Computed values

Formula	Case	Method	Remark	Result
the reaction CH2NH* → CH2N* + H* on Rh(111)	-	harmonic transition-state theory on rev-vdW-DF2	this method missed its lab check on barriers	log10 of the rate constant of the forward reaction in s⁻¹ at 200 °C 4.0; log10 of the rate constant of the forward reaction in s⁻¹ at 300 °C 5.7; log10 of the rate constant of the forward reaction in s⁻¹ at 400 °C 6.9; log10 k_b (s⁻¹ per site, unit coverages) at 300 °C 2.7; base-10 logarithm of the reactive sticking coefficient at 300 °C 0.0
*SiHOH → *SiOH + *H over Mo(111)	-	harmonic transition-state theory on r2SCAN+rVV10//rev-vdW-DF2	the same calculation in rev-vdW-DF2 missed its lab check on barriers	log10 of the rate constant of the forward reaction in s⁻¹ at 200 °C 12.2; log10 of the rate constant of the forward reaction in s⁻¹ at 300 °C 12.3; log10 of the rate constant of the forward reaction in s⁻¹ at 400 °C 12.5; log10 k_b (s⁻¹ per site, unit coverages) at 300 °C 9.4
*NH₃ → *NH₂ + *H over Ru(0001)	-	harmonic transition-state theory on r2SCAN+rVV10//rev-vdW-DF2	the same calculation in rev-vdW-DF2 missed its lab check on barriers	log10 of the rate constant of the forward reaction in s⁻¹ at 200 °C 0.7; log10 of the rate constant of the forward reaction in s⁻¹ at 300 °C 2.8; log10 of the rate constant of the forward reaction in s⁻¹ at 400 °C 4.2; log10 k_b (s⁻¹ per site, unit coverages) at 300 °C 0.5; base-10 logarithm of the reactive sticking coefficient at 300 °C -1.9
decomposition of chemisorbed or physisorbed Ti(NH)Cl₄ to surface-bound Ti(NH)Cl₃ and Cl on N/Ti-terminated TiN(100)	-	harmonic transition-state theory on RPBE//rev-vdW-DF2	-	log10 of the rate constant of the forward reaction in s⁻¹ at 200 °C 8.0; log10 of the rate constant of the forward reaction in s⁻¹ at 300 °C 8.8; log10 of the rate constant of the forward reaction in s⁻¹ at 400 °C 9.4; log10 k_b (s⁻¹ per site, unit coverages) at 300 °C 2.5
reaction Ir(acac)(CO)2* + O* → Ir(acac)(CO)* + CO2* on Ir(111) precovered with 5.0 O per nm²	1.61 nm² cell, acac: acetylacetonate	harmonic transition-state theory on rev-vdW-DF2	this method missed its lab check on clean surfaces' barriers; the barrier may be too high, as the path starts above the reactants' lowest state; the barrier may be too low, as DFT didn't follow the whole path; DFT didn't follow the whole path; may be too fast, as any rise to the separated fragments isn't counted	200 °C forward rate constant per site at unit coverages, log10(k/s⁻¹) -6.5; 300 °C forward rate constant per site at unit coverages, log10(k/s⁻¹) -3.4; 400 °C forward rate constant per site at unit coverages, log10(k/s⁻¹) -1.2
reaction SiN(C(CH3)(NCH3))(CH3)* → Me-amd* + Si* on Ru/Si-terminated CsCl-type RuSi(110)	Me-amd: N,N'-dimethylacetamidinate	harmonic transition-state theory on RPBE//rev-vdW-DF2	the barrier may be far too high, as the path may not begin at the reactant's lowest pose	log10 of the rate constant of the forward reaction in s⁻¹ at 200 °C 6.2; log10 of the rate constant of the forward reaction in s⁻¹ at 300 °C 7.3; log10 of the rate constant of the forward reaction in s⁻¹ at 400 °C 8.1; log10 k_b (s⁻¹ per site, unit coverages) at 300 °C 10.0
dissociation of adsorbed CH₂CH into CH₂C* and H* on Al-terminated θ-CuAl₂(001)	-	harmonic transition-state theory on rev-vdW-DF2	this method missed its lab check on barriers	log10 of the rate constant of the forward reaction in s⁻¹ at 200 °C 1.8; log10 of the rate constant of the forward reaction in s⁻¹ at 300 °C 3.8; log10 of the rate constant of the forward reaction in s⁻¹ at 400 °C 5.3; log10 k_b (s⁻¹ per site, unit coverages) at 300 °C 9.9
the reaction NH3* + Br* → NH2* + HBr* on Si-terminated NbSi2(10-12)	-	harmonic transition-state theory on rev-vdW-DF2	this method missed its lab check on barriers	200 °C forward rate constant per site at unit coverages, log10(k/s⁻¹) 0.0; 300 °C forward rate constant per site at unit coverages, log10(k/s⁻¹) 2.2; 400 °C forward rate constant per site at unit coverages, log10(k/s⁻¹) 3.7; log10 k_b (s⁻¹ per site, unit coverages) at 300 °C 8.7
the reaction cyclo[CCHCHCHCH]* → cyclo[CCCHCHCH]* + H* on Al/Sc-terminated Al3Sc(111)	-	harmonic transition-state theory on optB88-vdW//rev-vdW-DF2	the same calculation in rev-vdW-DF2 missed its lab check on barriers	log10 of the rate constant of the forward reaction in s⁻¹ at 200 °C 0.7; log10 of the rate constant of the forward reaction in s⁻¹ at 300 °C 2.8; log10 of the rate constant of the forward reaction in s⁻¹ at 400 °C 4.3; log10 k_b (s⁻¹ per site, unit coverages) at 300 °C 0.8
dissociation of SiIN(C(CH₃)(NCH(CH₃)₂))(CH(CH₃)₂)* into SiN(C(CH₃)(NCH(CH₃)₂))(CH(CH₃)₂)* and I* on the Si-terminated NiSi₂(111) surface	-	harmonic transition-state theory on r2SCAN+rVV10//rev-vdW-DF2	the same calculation in rev-vdW-DF2 missed its lab check on barriers	log10 of the rate constant of the forward reaction in s⁻¹ at 200 °C 9.5; log10 of the rate constant of the forward reaction in s⁻¹ at 300 °C 10.1; log10 of the rate constant of the forward reaction in s⁻¹ at 400 °C 10.5; log10 k_b (s⁻¹ per site, unit coverages) at 300 °C 7.0
reaction SiH₃CH₂CHCH₂* → CH₂CHCH₂* + SiH₃* on Ni-terminated δ-Ni₂Si(100) (axes b < a < c)	-	harmonic transition-state theory on optB88-vdW//rev-vdW-DF2	the same calculation in rev-vdW-DF2 missed its lab check on barriers; the barrier may be too low, as DFT didn't follow the whole path; it probably has a faster way to split	log10 of the rate constant of the forward reaction in s⁻¹ at 200 °C -0.1; log10 of the rate constant of the forward reaction in s⁻¹ at 300 °C 2.2; log10 of the rate constant of the forward reaction in s⁻¹ at 400 °C 3.9; log10 k_b (s⁻¹ per site, unit coverages) at 300 °C 0.9; base-10 logarithm of the reactive sticking coefficient at 300 °C 0.0
dissociation of adsorbed AlH₂Cl into AlHCl* and H* on Al-terminated Al₃Ta(110)	-	harmonic transition-state theory on r2SCAN+rVV10//rev-vdW-DF2	the same calculation in rev-vdW-DF2 missed its lab check on barriers	log10 of the rate constant of the forward reaction in s⁻¹ at 200 °C 5.6; log10 of the rate constant of the forward reaction in s⁻¹ at 300 °C 7.1; log10 of the rate constant of the forward reaction in s⁻¹ at 400 °C 8.1; base-10 logarithm of the reactive sticking coefficient at 300 °C 0.0
dissociation of adsorbed C₂H₂ into CHC* and H* on Si-terminated Mo₃Si(110)	-	harmonic transition-state theory on r2SCAN+rVV10//rev-vdW-DF2	the same calculation in rev-vdW-DF2 missed its lab check on barriers	log10 of the rate constant of the forward reaction in s⁻¹ at 200 °C 5.0; log10 of the rate constant of the forward reaction in s⁻¹ at 300 °C 6.4; log10 of the rate constant of the forward reaction in s⁻¹ at 400 °C 7.4; log10 k_b (s⁻¹ per site, unit coverages) at 300 °C 10.5; base-10 logarithm of the reactive sticking coefficient at 300 °C 0.0
the reaction TiCpCl3* → TiCpCl2* + Cl* on Si-terminated C49-TiSi2(021) (axes a < c < b)	-	harmonic transition-state theory on RPBE//rev-vdW-DF2	DFT didn't follow the whole path; the reactant is unbound in this method, so this means little	log10 of the rate constant of the forward reaction in s⁻¹ at 200 °C 10.3; log10 of the rate constant of the forward reaction in s⁻¹ at 300 °C 10.7; log10 of the rate constant of the forward reaction in s⁻¹ at 400 °C 10.9
the reaction CCHCHCC* → CHCHCC* + C* on Al/Co-terminated CoAl(110)	-	harmonic transition-state theory on r2SCAN+rVV10//rev-vdW-DF2	the same calculation in rev-vdW-DF2 missed its lab check on barriers; the slab's lower magnetic state isn't used	log10 of the rate constant of the forward reaction in s⁻¹ at 200 °C -4.2; log10 of the rate constant of the forward reaction in s⁻¹ at 300 °C -1.3; log10 of the rate constant of the forward reaction in s⁻¹ at 400 °C 0.7; log10 k_b (s⁻¹ per site, unit coverages) at 300 °C 3.9
decomposition of chemisorbed or physisorbed SiH₃I to surface-bound SiH₂I and H on Co/Si-terminated CoSi(100)	-	harmonic transition-state theory on rev-vdW-DF2	this method missed its lab check on barriers; it probably has a faster way to split	log10 of the rate constant of the forward reaction in s⁻¹ at 200 °C 10.6; log10 of the rate constant of the forward reaction in s⁻¹ at 300 °C 11.1; log10 of the rate constant of the forward reaction in s⁻¹ at 400 °C 11.5; log10 k_b (s⁻¹ per site, unit coverages) at 300 °C 8.6; base-10 logarithm of the reactive sticking coefficient at 300 °C 0.0
dissociation of adsorbed C₂H₆ into C₂H₅* and H* on Al-terminated Al₃Ti(110)	-	harmonic transition-state theory on r2SCAN+rVV10//rev-vdW-DF2	the same calculation in rev-vdW-DF2 missed its lab check on barriers	log10 of the rate constant of the forward reaction in s⁻¹ at 200 °C -4.3; log10 of the rate constant of the forward reaction in s⁻¹ at 300 °C -1.6; log10 of the rate constant of the forward reaction in s⁻¹ at 400 °C 0.3; log10 k_b (s⁻¹ per site, unit coverages) at 300 °C 4.0; base-10 logarithm of the reactive sticking coefficient at 300 °C -13.8
MoO(H₂O)(NH₂)* dissociation to MoO(NH₂)* + H₂O* on β-Mo₂N(001) (Mo/N termination)	-	harmonic transition-state theory on rev-vdW-DF2	this method missed its lab check on barriers; the saddle is mainly another motion than the bond's breaking	log10 of the rate constant of the forward reaction in s⁻¹ at 200 °C 9.8; log10 of the rate constant of the forward reaction in s⁻¹ at 300 °C 10.4; log10 of the rate constant of the forward reaction in s⁻¹ at 400 °C 10.8; log10 k_b (s⁻¹ per site, unit coverages) at 300 °C 9.3
elementary step CHOH* + * → HCO* + H* on tetragonal MoSi₂(112) with Si termination	-	harmonic transition-state theory on optB88-vdW//rev-vdW-DF2	the same calculation in rev-vdW-DF2 missed its lab check on barriers; the surface itself rearranges	log10 of the rate constant of the forward reaction in s⁻¹ at 200 °C 6.1; log10 of the rate constant of the forward reaction in s⁻¹ at 300 °C 7.4; log10 of the rate constant of the forward reaction in s⁻¹ at 400 °C 8.4
decomposition of adsorbed SiN to N and Si adatoms over nickel/silicon-terminated NiSi(111)	-	harmonic transition-state theory on RPBE//rev-vdW-DF2	-	log10 of the rate constant of the forward reaction in s⁻¹ at 200 °C 5.2; log10 of the rate constant of the forward reaction in s⁻¹ at 300 °C 6.6; log10 of the rate constant of the forward reaction in s⁻¹ at 400 °C 7.5
reaction Ir(cyclo[C(CHCH3)CHCHCHCH])* → Ir* + cyclo[C(CHCH3)CHCHCHCH]* on Si-terminated IrSi(011) (axes b < a < c)	-	harmonic transition-state theory on RPBE//rev-vdW-DF2	the saddle is mainly another motion than the bond's breaking	log10 of the rate constant of the forward reaction in s⁻¹ at 200 °C -6.9; log10 of the rate constant of the forward reaction in s⁻¹ at 300 °C -3.4; log10 of the rate constant of the forward reaction in s⁻¹ at 400 °C -1.0; log10 k_b (s⁻¹ per site, unit coverages) at 300 °C 11.8